Computed values

r2SCAN on HSE06 geometries run on MgO (Fm-3m), Ti on Mg's site next to a vacancy of O, charge 0, spin 1, about C4v symmetry, nucleus: Mg with 5 O at 2.09 to 2.12 Å, 2.9 Å from the atom with the most spin, mean of 4 alike finished: ²⁵Mg nuclear quadrupole coupling constant = -1.46 MHz, Voronoi spin population of the atom = 0.044 electrons
harmonic transition-state theory on r2SCAN+rVV10//rev-vdW-DF2 run on CH₃OH(ads) → CH₂OH(ads) + H(ads) on acetylacetonate-covered Mo(321) (1.8 ligands/nm²), 1.67 nm² cell, acac: acetylacetonate (remark: the same calculation in rev-vdW-DF2 missed its lab check on clean surfaces' barriers; the layer has a lower arrangement that the search missed) finished: log10 k_fwd (s⁻¹) at 200 °C = 5.9, log10 k_fwd (s⁻¹) at 300 °C = 7.0, log10 k_fwd (s⁻¹) at 400 °C = 7.8, log10 of the reverse rate coefficient in s⁻¹ per surface site at 300 °C, for unit coverages of the reacting species = -0.9
transition-state theory on HSE06-D3(BJ)//r2SCAN+rVV10 run on fluorinated (111) surface of cubic bixbyite In₂O₃, 3.4 F atoms/nm², ligand transfer F* + SiCl3(CH3) → Cl* + SiFCl2(CH3), which hands Cl to a top In atom (originally bonded to 3 O and 3 F), surface area of 1.78 nm² per cell (remark: r2SCAN+rVV10 missed its lab check on barriers) finished: common logarithm of the reaction frequency per free site in s⁻¹ at 150 °C, gas supplied at 1 Torr = -3.0, common logarithm of the reaction frequency per free site in s⁻¹ at 250 °C, gas supplied at 1 Torr = -2.4, common logarithm of the reaction frequency per free site in s⁻¹ at 350 °C, gas supplied at 1 Torr = -1.9
rev-vdW-DF2 run on bare (111)-oriented Al, band of the rock of CH3 bonded to N (the 2nd highest in wavenumber of 3 such; one mode per cell) at the reacting site before the step SiMe3* → SiMe2* + Me* (earlier: SiMe3(NMe2) dissociates at its bond to NMe2), in-plane cell area of 1.1 nm² (remark: not checked against measurements) finished: absolute IR intensity A per cell (E-field perpendicular to the surface) = 0.3 km/mol
PBEsol on HSE06 geometries run on ferroelectric orthorhombic hafnium oxide, F_{O}-C_{O} associate, charge +2, spin 1/2, on the O site with 3 Hf at a mean 2.10 Å and the O site with 3 Hf at a mean 2.10 Å, about C1 symmetry, nucleus: O with 3 Hf at 2.04 to 2.12 Å, 2.71 Å from the atom with the most spin (remark: the electron may be partly the host's own) finished: ¹⁷O isotropic hyperfine coupling constant = -5.32 MHz, uniaxial hyperfine constant b of the oxygen-17 nucleus (A∥ = a + 2b) = -3.21 MHz, ¹⁷O quadrupole coupling constant = 1.61 MHz, Voronoi spin population of the atom = 0.024 electrons
HSE06 ΔSCF run on Si₃N₄ on the polar planes of Al₀.₂₅Ga₀.₇₅N, N atom (bonded to 2 Si at 1.62 to 1.69 Å with an angle of 117°; 2.4 Å from the defect's centre; 3.9 Å into the amorphous Si3N4 from the interface at the N face (000-1) of Al0.25Ga0.75N) at interstitial H (charge -1; 5.4 Å into the amorphous Si3N4 from the interface at the N face (000-1) of Al0.25Ga0.75N) in a stack (remark: atoms' shifts narrowly missed their lab check; one small model of the interface; includes a wider rearrangement of the stack) finished: change in the same atom's N 1s binding energy on introducing the defect = -2.26 eV
HSE06 hybrid DFT run on 3C-SiC (F-43m), Zn on Si's site, net spin 1 μB at charge -1 and 0 μB at charge -2 (remark: such values missed their lab check) finished: ΔE_rel at q = -1, initial geometry q = -2 = 0.34 eV, electron–phonon coupling strength (Huang–Rhys factor) in charge state -1, from the geometry of charge state -2 = 6.4, 1D effective phonon energy ħΩ, charge -1, -1/-2 CCD = 46 meV, ΔE_rel at q = -2, initial geometry q = -1 = 0.41 eV, electron–phonon coupling strength (Huang–Rhys factor) in charge state -2, from the geometry of charge state -1 = 6.8, 1D effective phonon energy ħΩ, charge -2, -1/-2 CCD = 53 meV
r2SCAN on r2SCAN+rVV10 geometries run on bare C54-TiSi2(001), C atom (bonded to 3 F, and to Si of the surface) of intact adsorbed CF3, coverage 0.64 per nm² (remark: the thin slab distorts; the surface is metastable, as it has a lower form) finished: net Bader charge of the carbon atom in the ground state = 1.17 e, QTAIM charge of C in the presence of the core hole, including the hole's charge = 0.57 e, extra electrons in the adsorbate's Bader volumes with the core hole relative to the ground state (overestimate of charge transfer) = 0.63
r2SCAN+rVV10 run on w-AlN(0001) capacitor (Pt(111) electrodes, shorted, V = 0), 8 cation planes thick, fcc Pt strained to fit the film, abrupt single-domain model, with 1/3 N removed for each outermost cation at its top interface, polarized toward the top interface (remark: the same calculation in HSE06 missed its lab check; an electrode reconstructed) finished: electron SBH at the interface on the tail side of the polarization vector = 3.41 eV, n-type Schottky barrier with polarisation pointing towards the interface = 1.41 eV, Φ_p (P pointing away from the interface) = 1.46 eV, φ_Bp at the interface where P points from the film into the electrode = 3.46 eV
HSE06 at r2SCAN's lattice run on corundum (alumina), Y_{Al}-N_{O} associate, charge +1, C1 symmetry, atom: the defect's N, with 1 O, 3 Al and 1 Y as neighbours finished: ω_E (stiffest axis, all other atoms clamped) = 740 1/cm
r2SCAN meta-GGA run on amorphous GaZnO_x (Ga/Zn = 5/1), O atom (bonded to 2 Ga and 1 Zn; 3.00 Å from the defect) at interstitial H (charge +1; as a hydroxyl; nearest metals Ga at 2.4 Å, Ga at 2.5 Å, Ga at 2.7 Å, Ga at 3.1 Å and Ga at 3.4 Å) (remark: such values missed their lab check; a learned potential made the glass; includes a lasting rearrangement of the glass) finished: ¹⁷O quadrupolar coupling constant C_Q = 4.59 MHz, η (EFG) = 0.70
LAK ΔSCF on r2SCAN geometries run on amorphous oxide with a metal composition of In:Ga:Zn = 2:1:3, random atom, pristine structure (remark: not checked against measurements; a learned potential made the glass) finished: mean Ga 2p core-level binding-energy shift over 14 sites (relative to the Ga mean in the defect-free film) = 0.02 eV, ΔBE(Ga 2p) relative to the Ga mean in the defect-free film (min of 14 sites) = -0.30 eV, ΔBE(Ga 2p) relative to the Ga mean in the defect-free film (max of 14 sites) = 0.34 eV, 1σ scatter in ΔE_B(Ga 2p) over 14 sites = 0.20 eV, ΔE_B(Ga 2p) relative to the Ga average in the defect-free film (mean of the 9 sites coordinated to 4 O) = 0.08 eV, ΔE_B(Ga 2p) relative to the Ga average in the defect-free film (mean of the 5 sites coordinated to 5 O) = -0.08 eV
r2SCAN+rVV10 run on bare (0001)-oriented Ru, band of the Ru-C stretch of CH2 bonded to C and Ru (mixed with the skeletal bend at CH bonded to two C, Pt and Ru; one mode per cell) at the reacting site after the step Pt(MeCp)Me3 → C9H15Pt* + H* (Pt(MeCp)Me3 dissociates at a C-H bond of the ring's methyl), in-plane cell area of 1.0 nm² (remark: not checked against measurements; the product may have lower forms) finished: absolute IR intensity A per cell (E-field perpendicular to the surface) = 17 km/mol
harmonic transition-state theory on RPBE//rev-vdW-DF2 run on NbBr₅(ads) → NbBr₄(ads) + Br(ads) on NbSi₂(10-12) (Si termination, I precoverage 5.2 nm⁻²), in-plane cell area 1.53 nm² (remark: the saddle has no imaginary mode on a rigid slab; the surface itself rearranges; the layer rearranges into a higher form than its reference, and a lower one may exist; may be too fast, as any rise to the separated fragments isn't counted) finished: log10 of the probability of reaction per impinging gas molecule at 300 °C, provided the layer does not block it = -35.0
transition-state theory on HSE06-D3(BJ)//r2SCAN+rVV10 run on α-cristobalite SiO2(101) with 4.9 single silanols per nm², reaction O-Sb(OEt)2* + H2S → O-Sb(OEt)(SH)* + EtOH (co-reactant's ligand exchange; following O-H* + Sb(OEt)3 → O-Sb(OEt)2* + EtOH; the grafted Sb is bonded to one O of the surface), 1.63 nm² cell (remark: r2SCAN+rVV10 missed its lab check on barriers) finished: log10(k/s⁻¹) from the adsorbed state at 300 °C = 7.7, log10(k/s⁻¹) from the adsorbed state at 400 °C = 8.2
r2SCAN+rVV10 run on (10-10) face of beta-Si₃N₄ carrying 4.5 NH₂ sites and 4.5 NH sites per nm², band of the Hf-N stretch of N bonded to two C and Hf (mixed with the rock of CH3 bonded to N; 2 modes per cell) at the reacting site after the step N-H* + Hf(NMe2)4 → N-Hf(NMe2)3* + HNMe2, in-plane cell area of 1.3 nm² (remark: the product may have lower forms; less sure, as it couples to atoms that were held) finished: contribution of the assigned motion to the band = 38 %